Calculated properties

Formula; System; Method; Remark; Spacing between the facing atomic planes of layers 1 and 2 (from the bottom) [Å]; Spacing between the facing atomic planes of layers 2 and 3 (from the bottom) [Å]; Spacing between the facing atomic planes of layers 3 and 4 (from the bottom) [Å]; Spacing between the facing atomic planes of layers 4 and 5 (from the bottom) [Å]
5-layer stack of WS2 in AbA CaC BcB CbC BaB stacking; stacking notation starts at the bottom, capitals mark anions; rev-vdW-DF2; not checked against measurements; 3.051; 3.050; 3.056; 3.051